Computed values

Within r2SCAN meta-GGA, Sr8Al in I4/mmm, tetragonal is found to have a reflectance (450 nm) of 53 %, a reflectance (550 nm) of 61 %, a reflectance (633 nm) of 64 % and a reflectance (650 nm) of 64 %.
Within r2SCAN meta-GGA, Ca4GaSn in C2/c, monoclinic is found to have a reflectance (450 nm) of 48 %, a reflectance (550 nm) of 53 %, a reflectance (633 nm) of 49 % and a reflectance (650 nm) of 50 %.
Within r2SCAN meta-GGA, CeRh2Si2 in I4/mmm, tetragonal is found to have a reflectance (450 nm) of 45 %, a reflectance (550 nm) of 52 %, a reflectance (633 nm) of 56 % and a reflectance (650 nm) of 57 %.
Sc2ReSi2 in P4/mbm was studied in r2SCAN meta-GGA, where its reflectance (450 nm) equals 53 %, its reflectance (550 nm) equals 46 %, its reflectance (633 nm) equals 48 % and its reflectance (650 nm) equals 48 %.
Within r2SCAN meta-GGA, Ag2AuSiS4 in I-42m, tetragonal is found to have a reflectance (450 nm) of 22 %, a reflectance (550 nm) of 15 %, a reflectance (633 nm) of 14 % and a reflectance (650 nm) of 15 %.
Within r2SCAN meta-GGA, Ba3Ag2Ge2 in C2/m, monoclinic is found to have a reflectance (450 nm) of 38 %, a reflectance (550 nm) of 46 %, a reflectance (633 nm) of 43 % and a reflectance (650 nm) of 43 %.
YTi3Bi4 in Fmmm, orthorhombic was studied in r2SCAN meta-GGA, where its reflectance (450 nm) equals 48 %, its reflectance (550 nm) equals 52 %, its reflectance (633 nm) equals 55 % and its reflectance (650 nm) equals 55 %.
PtCu5Al6 in Immm was studied in r2SCAN meta-GGA, where its reflectance (450 nm) equals 69 %, its reflectance (550 nm) equals 68 %, its reflectance (633 nm) equals 70 % and its reflectance (650 nm) equals 71 %.